DFT results

r2SCAN+rVV10 predicts that initially bare Si0.5Ge0.5(100), with buckled dimers (p(2×2)), after adsorbing 8.2 Br per nm² (1.23 nm² cell) (remark: a rebuilt layer, which a real surface needn't reach; one random arrangement of the alloy) has an average Bader charge before modification on lifted surface Si bonded to 3 added Br of 0.21 e and a mean Bader charge on the modified surface, lifted Si bonded to 3 added Br of 2.10 e.